Simulation summary

| formula | space group | experiment | method | computed minimum direct band gap [eV] |
|---|---|---|---|---|
| CsKNH$_{5}$ | Cm | - | DD-RSH-CAM | 6.040 |
| HfSnSe$_{4}$ (hafnium tin selenide) | Imm2 | - | HSE06 | 1.408 |
| PbCaZnS$_{3}$ (lead calcium zinc sulfide) | Cmcm | - | HSE12s | 2.918 |
| RbGaHf$_{2}$O$_{6}$ (rubidium gallium hafnium oxide) | P4/mmm | - | WC | 1.840 |
| lithium gallium nitride | Ia$\bar{3}$ | optical gap 4.15 eV (optical absorbance) | DD-RSH-CAM+SOC | 4.512 |
| Pb$_{3}$AsO$_{4}$F$_{3}$ | P1 | - | HSEsol | 4.911 |
| KClF6 | R-3m | - | BEEF-vdW | 3.083 |
| AgLiCdSiSe$_{4}$ | I$\bar{4}$ | - | PBE0 | 2.933 |